Simulation summary

HSE06 (relaxed in HSE06) run on an O vacancy holding two H in amorphous Ga-Zn oxide (Ga:Zn = 1:1), mean over sites (remark: a learned potential made the glass; not checked against measurements) finished: reaction energy per H for filling the vacancy from H₂ gas (negative = favorable), charge state 0 when empty and 0 when filled, Fermi level at the CBM = 0.10 eV, reaction energy per H for filling the vacancy from H₂ gas (negative = favorable), charge state +2 when empty and 0 when filled, Fermi level at the CBM = -0.56 eV
HISS run on O vacancy with two H inside, in non-crystalline Ga₂O₃, mean of the values at the individual sites (remark: a learned potential made the glass; not checked against measurements) finished: reaction energy per H for filling the vacancy from H₂ gas (negative = favorable), charge state 0 when empty and 0 when filled, Fermi level at the CBM = 0.20 eV, reaction energy per H for filling the vacancy from H₂ gas (negative = favorable), charge state +2 when empty and 0 when filled, Fermi level at the CBM = -1.12 eV
DD-PBE0 run on O vacancy holding two H in amorphous In-Ga-Zn oxide (In:Ga:Zn = 3:1:1), mean of the values at the individual sites (remark: a learned potential made the glass; not checked against measurements) finished: reaction energy per H for filling the vacancy from H₂ gas (negative = favorable), charge state 0 when empty and 0 when filled, Fermi level at the CBM = 0.21 eV, reaction energy per H for filling the vacancy from H₂ gas (negative = favorable), charge state +2 when empty and 0 when filled, Fermi level at the CBM = 0.04 eV
HSE06 (relaxed in HSE06) run on O-site H (H_O) in a low-density amorphous InGaZnO₄ model (5.24 g/cm³), mean of the values at the individual sites (remark: a learned potential made the glass; not checked against measurements) finished: reaction energy per H for filling the vacancy from H₂ gas (negative = favorable), charge state 0 when empty and +1 when filled, Fermi level at the CBM = -0.11 eV, reaction energy per H for filling the vacancy from H₂ gas (negative = favorable), charge state +2 when empty and +1 when filled, Fermi level at the CBM = -0.76 eV
HSE06 run on one H atom captured in an O vacancy in a-InGaZnO_x (In:Ga:Zn = 4:1:1), mean over 3 sites with 3×In + 1×Ga around each (remark: a learned potential made the glass; not checked against measurements) finished: reaction energy per H for filling the vacancy from H₂ gas (negative = favorable), charge state +2 when empty and +1 when filled, Fermi level at the CBM = 0.03 eV
HSE06 (relaxed in HSE06) run on O vacancy holding two H in amorphous In-Ga-Zn oxide (In:Ga:Zn = 3:1:2), mean of the values at the individual sites (remark: a learned potential made the glass; not checked against measurements) finished: reaction energy per H for filling the vacancy from H₂ gas (negative = favorable), charge state 0 when empty and 0 when filled, Fermi level at the CBM = 0.33 eV, reaction energy per H for filling the vacancy from H₂ gas (negative = favorable), charge state +2 when empty and 0 when filled, Fermi level at the CBM = 0.31 eV
DD-PBE0 run on O vacancy holding two H in amorphous In-Ga-Zn oxide (In:Ga:Zn = 2:1:3), mean of the values at the individual sites (remark: a learned potential made the glass; not checked against measurements) finished: reaction energy per H for filling the vacancy from H₂ gas (negative = favorable), charge state 0 when empty and 0 when filled, Fermi level at the CBM = 0.18 eV, reaction energy per H for filling the vacancy from H₂ gas (negative = favorable), charge state +2 when empty and 0 when filled, Fermi level at the CBM = 0.06 eV
DD-PBE0 run on an O vacancy holding one H in amorphous In-Zn oxide (In:Zn = 1:5), mean over sites (remark: a learned potential made the glass; not checked against measurements) finished: reaction energy per H for filling the vacancy from H₂ gas (negative = favorable), charge state 0 when empty and +1 when filled, Fermi level at the CBM = -0.41 eV, reaction energy per H for filling the vacancy from H₂ gas (negative = favorable), charge state +2 when empty and +1 when filled, Fermi level at the CBM = -0.81 eV
HSE06 run on single H trapped at an O vacancy in amorphous In–Ga–O with an In:Ga cation ratio of 2:1, mean over 3 sites with 2×In + 2×Ga around each (remark: a learned potential made the glass; not checked against measurements) finished: reaction energy per H for filling the vacancy from H₂ gas (negative = favorable), charge state 0 when empty and +1 when filled, Fermi level at the CBM = -0.71 eV
r²SCAN run on an O vacancy holding two H in amorphous In-Ga-Zn oxide (In:Ga:Zn = 2:1:1), mean over sites (remark: a learned potential made the glass; not checked against measurements) finished: reaction energy per H for filling the vacancy from H₂ gas (negative = favorable), charge state 0 when empty and 0 when filled, Fermi level at the CBM = 0.21 eV, reaction energy per H for filling the vacancy from H₂ gas (negative = favorable), charge state +2 when empty and 0 when filled, Fermi level at the CBM = 0.36 eV
HISS run on single H trapped at an O vacancy in amorphous In–Zn–O with an In:Zn cation ratio of 5:1, mean of the values at the individual sites (remark: a learned potential made the glass; not checked against measurements) finished: reaction energy per H for filling the vacancy from H₂ gas (negative = favorable), charge state +2 when empty and +1 when filled, Fermi level at the CBM = -0.45 eV, reaction energy per H for filling the vacancy from H₂ gas (negative = favorable), charge state 0 when empty and +1 when filled, Fermi level at the CBM = -0.78 eV
HSE06 run on two H at a single O vacancy site in amorphous In Ga oxide with In and Ga in the atomic ratio 1:2, mean of the values at the individual sites (remark: a learned potential made the glass; not checked against measurements) finished: reaction energy per H for filling the vacancy from H₂ gas (negative = favorable), charge state 0 when empty and 0 when filled, Fermi level at the CBM = 0.14 eV, reaction energy per H for filling the vacancy from H₂ gas (negative = favorable), charge state +2 when empty and 0 when filled, Fermi level at the CBM = 0.07 eV
HSE06 (relaxed in HSE06) run on one H atom captured in an O vacancy in a-InGaZnO_x (In:Ga:Zn = 10:1:1), mean of the values at the individual sites (remark: a learned potential made the glass; not checked against measurements) finished: reaction energy per H for filling the vacancy from H₂ gas (negative = favorable), charge state 0 when empty and +1 when filled, Fermi level at the CBM = -0.52 eV, reaction energy per H for filling the vacancy from H₂ gas (negative = favorable), charge state +2 when empty and +1 when filled, Fermi level at the CBM = -0.06 eV
HSE06 run on an O vacancy holding one H in amorphous In-Ga oxide (In:Ga = 3:1), mean over 5 sites with 4 In around the site (remark: a learned potential made the glass; not checked against measurements) finished: reaction energy per H for filling the vacancy from H₂ gas (negative = favorable), charge state 0 when empty and +1 when filled, Fermi level at the CBM = -0.51 eV, reaction energy per H for filling the vacancy from H₂ gas (negative = favorable), charge state +2 when empty and +1 when filled, Fermi level at the CBM = 0.08 eV
HISS run on O vacancy holding two H in amorphous In-Ga-Zn oxide (In:Ga:Zn = 4:2:3), mean of the values at the individual sites (remark: a learned potential made the glass; not checked against measurements) finished: reaction energy per H for filling the vacancy from H₂ gas (negative = favorable), charge state 0 when empty and 0 when filled, Fermi level at the CBM = 0.11 eV, reaction energy per H for filling the vacancy from H₂ gas (negative = favorable), charge state +2 when empty and 0 when filled, Fermi level at the CBM = -0.07 eV
HSE06 (relaxed in HSE06) run on single H trapped at an O vacancy in amorphous Ga–Zn–O with an Ga:Zn cation ratio of 2:1, mean of the values at the individual sites (remark: a learned potential made the glass; not checked against measurements) finished: reaction energy per H for filling the vacancy from H₂ gas (negative = favorable), charge state 0 when empty and +1 when filled, Fermi level at the CBM = 0.17 eV, reaction energy per H for filling the vacancy from H₂ gas (negative = favorable), charge state +2 when empty and +1 when filled, Fermi level at the CBM = -0.94 eV
HSE06 run on one H atom captured in an O vacancy in a-InGaZnO_x (In:Ga:Zn = 1:1:2), mean over 3 sites with 2×In + 2×Zn around each (remark: a learned potential made the glass; not checked against measurements) finished: reaction energy per H for filling the vacancy from H₂ gas (negative = favorable), charge state 0 when empty and +1 when filled, Fermi level at the CBM = -0.03 eV, reaction energy per H for filling the vacancy from H₂ gas (negative = favorable), charge state +2 when empty and +1 when filled, Fermi level at the CBM = -1.05 eV
r²SCAN run on two H at a single O vacancy site in amorphous In Zn oxide with In and Zn in the atomic ratio 1:1, mean of the values at the individual sites (remark: a learned potential made the glass; not checked against measurements) finished: reaction energy per H for filling the vacancy from H₂ gas (negative = favorable), charge state 0 when empty and 0 when filled, Fermi level at the CBM = 0.31 eV, reaction energy per H for filling the vacancy from H₂ gas (negative = favorable), charge state +2 when empty and 0 when filled, Fermi level at the CBM = 0.76 eV
HISS run on one H atom captured in an O vacancy in a-InGaZnO_x (In:Ga:Zn = 3:2:1), mean of the values at the individual sites (remark: a learned potential made the glass; not checked against measurements) finished: reaction energy per H for filling the vacancy from H₂ gas (negative = favorable), charge state 0 when empty and +1 when filled, Fermi level at the CBM = -0.31 eV, reaction energy per H for filling the vacancy from H₂ gas (negative = favorable), charge state +2 when empty and +1 when filled, Fermi level at the CBM = -0.73 eV